DFT results

r2SCAN+rVV10 run on amorphous hydrogenated silicon carbonitride (a-SiCN:H) containing 39 at.% hydrogen (Si36N22C28H54 model), reaction Si-C + HBr → Si-Br + H-C of one molecule with one Si-C bond, at one 1.91 Å bond picked as typical, with the attacked Si bonded to 1 N and 3 C, and the leaving C to 4 Si at angles of 99°, 102° and 108° to the bond, before the molecule comes (remark: the glass is a bond-switching model) finished: net Bader charge of the silicon atom under attack = 2.85 e, Bader charge q(C) of the leaving atom = -2.76 e